Computed values

With r²SCAN+rVV10, we obtain for zinc blende BeO (σ<sub>ij</sub> = 0 for all components) (remark: not checked against measurements) an energy above the wurtzite phase of 13.6 meV per formula unit. Calculations on a Si atom (in C3H9Si; bonded to 3 C, and to Ge of the surface) of the adsorbed product of the step Ge-H* + SiMe3(NMe2) → Ge-SiMe3* + HNMe2 on Ge(111) with a full monolayer of H, one bound to each top Ge atom (surface concentration Γ = 0.80 nm⁻²) with r²SCAN ΔSCF on r²SCAN+rVV10 geometries (remark: its lab check passed, but had no case like this; the product may have lower forms) yield a Si 2p3/2 core ionization energy (relative to the vacuum level of the surface with no adsorbate, calibrated using one experimental peak) of 104.55 eV. With ωB97M-V/SMD//B3LYP-D4 with no outer waters, we obtain for [V(NH<sub>2</sub>OH)(H<sub>2</sub>O)<sub>5</sub>]³⁺(aq) (octahedral, triplet, ligand bound by 1 O on N, protonated at amine N; ligand, in any protonation state: hydroxylamine) a Wiberg bond order from V to the ligand's O on N of 0.71, a smallest Wiberg bond order among the V–OH2 bonds of 0.33 and a largest Wiberg index between vanadium and any aqua ligand of 0.36. Calculations on an N atom (in C6H18N3Sn; bonded to 2 C and Sn; one of 2 alike) of reacted Sn(NMe2)4 (split into C6H18N3Sn (on Ge and Si) and C2H6N (on Si)) on bare Si<sub>0.5</sub>Ge<sub>0.5</sub>(100) in the p(2×2) buckled-dimer reconstruction (surface concentration Γ = 0.82 nm⁻²) with r²SCAN ΔSCF on r²SCAN+rVV10 geometries (remark: not checked against measurements; one random arrangement of the alloy; other products may be lower) yield a N 1s binding energy shift with respect to N bound to 2 C and one Sn in gas-phase TDMASn of -0.25 eV, a N 1s core-level shift in the initial-state approximation, referenced to N bonded to 2 C and Sn in gaseous tetrakis(dimethylamino)tin of 1.39 eV and a screening part of the nitrogen 1s chemical shift, ref. N bound to 2 C and Sn in gaseous TDMASn of -1.64 eV.